Compound & System & Functional & Mean O–C distance (defect O to 2 C neighbours) [Å] & Mean N–C distance (defect N to 3 C neighbours) [Å] \\
\hline
diamond (carbon) & substitutional oxygen dopant neighboring a substitutional nitrogen dopant, charge state 0, Cs symmetry & HSE06 at r2SCAN's lattice & 1.395 & 1.448 \\